Computed values

PBEsol on HSE06 geometries gives the Pd(Al) defect in alpha-Al₂O₃ (R3̄c) (charge -2, spin 1/2, about C1 symmetry, nucleus: Al with 6 O at 1.82 to 2.07 Å, 2.8 Å from the atom with the most spin) a ²⁷Al quadrupolar coupling constant of -3.24 MHz and a N↑ − N↓ in the atom's Voronoi cell of 0.000 electrons.

PBEsol on HSE06 geometries gives the Hf(Al) defect in wurtzite AlN (P6₃mc) (charge -1, spin 1, about Cs symmetry, nucleus: Al with 4 N at 1.87 to 1.91 Å, 3.35 Å from the atom with the most spin) (remark: the ground state is unsure) a ²⁷Al quadrupolar coupling constant of -2.76 MHz and a N↑ − N↓ in the atom's Voronoi cell of 0.013 electrons.

HSE06 hybrid DFT gives Al on B's site next to N on B's site in h-BN (P63/mmc) (at the measured lattice, charge +1, spin 1/2, about C1 symmetry, nucleus: Al with 4 N at 1.74 to 2.04 Å, part of the defect, 2.75 Å from the atom with the most spin) (remark: the sign means little, as η is near 1) a ²⁷Al quadrupolar coupling constant of 13.1 MHz and a quadrupolar asymmetry parameter ηQ of 0.93.